First-principles data

According to HISS, interstitial In near the interface of amorphous SiO2 on amorphous InGaZnO4 (model 2) (3.7 Å into the amorphous SiO2 from interface 2, bonded to 4 O at charge +3, bonded to 1 O at charge +1) (remark: one site in one model; a metastable level in HSE06; includes a wider rearrangement of the stack; not converged with the cell's size; the same calculation in HSE06 missed its lab check) has an ε(+2/+1) − E$_{VBM}$, a-InGaZnO$_{4}$ of 2.74 eV.

According to HISS, an O vacancy with added N near the interface of amorphous Al2O3 on amorphous InGaZnO4 (0.7 Å into the amorphous InGaZnO4 from interface 2) (remark: one site in one model; the passivant doesn't stay bonded at the defect; includes a wider rearrangement of the stack; an unsure charge correction; its depth differs with its charge; the same calculation in HSE06 missed its lab check) has an ε(+5/+1) − E$_{VBM}$, a-InGaZnO$_{4}$ of 2.15 eV.